First-principles data

We ran DFT-r2SCAN on V2MnSe3 in P6_3/mcm, no. 193 and found that its largest atomic moment is 4.33 μB, its magnetisation is 0.00 T and its lead of parallel spins over the best other order is -186 meV per magnetic atom. We ran DFT-r2SCAN on Fe26Pt3 in R-3m and found that its largest atomic moment is 3.00 μB, its magnetisation is 2.39 T, its size of the spin polarisation at Fermi level is 41 % and its lead of parallel spins over the best other order is 50 meV per magnetic atom. We ran DFT-r2SCAN on Ba4Ir6O19 in I23 and found that its largest atomic moment is 0.43 μB, its magnetisation is 0.00 T, its size of the spin polarisation at Fermi level is 0.00 % and its lead of parallel spins over the best other order is -8 meV per magnetic atom. We ran DFT-r2SCAN on Zn22Ni35CaGe6 in Cmmm, no. 65 (remark: the magnetic order is undecided) and found that its largest atomic moment is 0.36 μB, its magnetisation is 0.01 T, its size of the spin polarisation at Fermi level is 10 % and its lead of parallel spins over the best other order is 0.0 meV per magnetic atom.